Calculated properties

[a mean-field microkinetic model on RPBE//rev-vdW-DF2 (worse than guessing on published processes)] thermal ALD of TiN on N/Ti-terminated TiN(100) from TiBr4, then (CH3)3CNH2, doses: 10 Pa for 2 s then 100 Pa for 10 s, with 5 s purges (remark: this model missed its lab check; the model lacks some of a nitride's states, so a lack of growth may be false; no growth of TiN; that may be false, as this functional puts deposition too far uphill): net per-cycle N growth at 100 °C = 0.00 atoms/nm², net per-cycle Ti growth at 100 °C = 0.00 atoms/nm², net per-cycle N growth at 200 °C = 0.00 atoms/nm², net per-cycle Ti growth at 200 °C = 0.00 atoms/nm², net per-cycle N growth at 300 °C = 0.00 atoms/nm², net per-cycle Ti growth at 300 °C = 0.00 atoms/nm²